Calculated properties

tetragonal RhNi (I4_1/amd) / LDA (remark: doubtful: it includes the strain energy of another functional's geometry) / formation energy 0.0 eV/atom